Q: What does rev-vdW-DF2 give for NbPt2Se4Te2 (Cm, no. 8) (+1% [010] uniaxial strain)?
A: The volume is 23.3 Å³ per atom.